Calculated properties

diamond cubic silicon, selenium–indium complex (Se_Si–In_Si) by HSE06 hybrid DFT => (1+/0) level relative to the valence band maximum 0.94 eV, donor ionization energy (1+/0) 0.21 eV
zinc-blende GaP (F-43m), S on P's site next to Te on P's site by HSE06 hybrid DFT (remark: the host may rearrange around S_P–Te_P(0); shallow levels aren't counted) => lowest stable charge state 0 e
Pa (I4/mmm), (101) surface, ending in Pa over Pa by r2SCAN meta-GGA => vacuum work function 3.42 eV
AlGaZn3Se6 (R3), silicon at the gallium position, under the most favorable growth conditions for the defect by r2SCAN with HSE06 band edges => formation energy at the VBM for charge state +1 -0.62 eV, formation energy at the VBM for charge state -1 3.73 eV
AlGaO3 (R32), nitrogen at the oxygen position, 9e Wyckoff site, (x, y, z) = (0.71, 0, 0.5) by HSE06 hybrid DFT (remark: further charges may be stable) => zero-phonon line for electron capture in charge state 0 3.59 eV, Franck–Condon shift for electron capture at charge 0 1.41 eV, avg. phonon energy (e⁻ capture at q = 0) 68 meV, lower-bound Huang-Rhys factor for capture of an electron by the defect with charge 0 20.9, classical energy barrier to non-radiative electron capture by the defect in charge state 0 0.84 eV, PL band maximum ħω_max for radiative capture of a CBM electron in charge state 0 2.18 eV
NbMn2 (P63/mmc), dilute Si solute by r2SCAN meta-GGA (remark: it replaces Mn; with a chemical potential of -0.08 eV for the replaced atom) => heat of solution ΔH_sol from the pure element -1.79 eV
HgP2 (P63/mmc), neutral Hg vacancy, Hg-rich by r2SCAN+rVV10 => defect formation enthalpy ΔHf 0.44 eV
PbZr3O (Cmcm), (001) surface, top layer ZrPb, then Zr by r2SCAN meta-GGA => vacuum work function 3.86 eV
CaN2F2 (C2/m), (10-2) surface, top layer NF, then Ca, from the bulk band edges by HSE06 hybrid DFT => electron affinity (EA) 1.26 eV
zincblende Si0.5Ge0.5, vacancy–phosphorus complex (V_Ge–P_Si), ordered alloy phase by HSE06 hybrid DFT (remark: P_Si–v_Ge(-1) can rearrange into a lower defect; P_Si–v_Ge(-2) can rearrange into a lower defect) => (1−/2−) level relative to the valence band maximum 1.02 eV, (1−/2−) level's depth below the conduction band minimum 0.07 eV
delafossite silver gallium oxide (R-3m), vacancy on the silver sublattice by r2SCAN with HSE06 band edges => acceptor ionization energy (0/1−) 0.09 eV, (0/1−) level's depth below the conduction band minimum 1.93 eV
GaMgY (P-62m), (11-21) surface, top layer 2 Ga, then 2 Y by r2SCAN meta-GGA => vacuum work function 3.94 eV
ordered HgTe0.25Se0.5S0.25 (I-42m), (110) surface, top layer half a layer of Se, then Hg by r2SCAN+rVV10 => mean of the two principal surface stresses (tension positive) 0.2 N/m
rocksalt magnesium oxide, vacancy–nitrogen complex (V_Mg–N_O) by HSE06 hybrid DFT (remark: N_O–v_Mg(+5) may not be converged; N_O–v_Mg can rearrange into a lower defect; N_O(+4) may not be converged) => Eb (positive = bound) for Fermi energy at the valence band edge 5.32 eV
Sr2Ir4AlSi3 (P-4m2), (101) surface, ending in half a plane of Sr over IrSi and, on the other side, ending in half a plane of Sr over IrAl by r2SCAN meta-GGA => mean specific surface energy 1.49 J m⁻², mean direction-averaged surface stress (tensile positive) 2.1 N/m
B-tantalum pentoxide (C2/c), interstitial aluminum atom, under the most favorable growth conditions for the defect by r2SCAN with HSE06 band edges (remark: further charges may be stable) => formation energy ΔEf with the Fermi level at the center of the bandgap -3.70 eV